Computed values

| Crystal | Symmetry | System | Method | Adsorption energy of Cl by r2SCAN [eV] |
|---|---|---|---|---|
| Al3Mn | I4/mmm | (112) face | r²SCAN | -1.02 |